| Formula | Space group | Case | Functional | Theoretical maximum gap around the Fermi energy [eV] | Theoretical E_LUMO − E_HOMO [eV] | experiment |
|---|---|---|---|---|---|---|
| Ga2O3 | P63/mmc | neutral O vacancy (4-fold site), 40-atom cell | HSEsol | 2.418 | 2.418 | undoped Ga2O3 (monoclinic, C2/m): band gap 4.9 eV |